DFT results

At the GGA-PBEsol level, Ir3Si [I4/mcm] (r2SCAN structure) shows a mean Fermi velocity of 2.39 ×10⁵ m/s. At the r²SCAN level, CaGa2 [P6_3/mmc, hexagonal] (at the r2SCAN equilibrium geometry) shows a mean Fermi velocity of 6.17 ×10⁵ m/s. According to r²SCAN, Mo3S4 [R-3, rhombohedral] (at the r2SCAN equilibrium geometry) has a mean Fermi velocity of 2.02 ×10⁵ m/s. According to GGA-PBEsol, Laves phase KBi2 (at the r2SCAN equilibrium geometry) (remark: without dispersion, so weakly bound layers or chains may lie too far apart) has a mean Fermi velocity of 11.6 ×10⁵ m/s. According to HSE, Pt3Sb [I4/mmm] (r2SCAN structure) has a mean Fermi velocity of 5.79 ×10⁵ m/s. According to LAK, ZrIrSn [P-62c, hexagonal] (at the r2SCAN equilibrium geometry) has a mean Fermi velocity of 2.45 ×10⁵ m/s. According to r2SCAN + SOC, CaPd3O4 [Pm-3n] (r2SCAN structure) (remark: it has a gap, or nearly one, in some functional, so may be no metal) has a mean Fermi velocity of 1.85 ×10⁵ m/s. At the GGA-PBEsol level, o-ScRuSi (structure optimized with r2SCAN, axes chosen so that c > a > b) shows a mean Fermi velocity of 2.79 ×10⁵ m/s.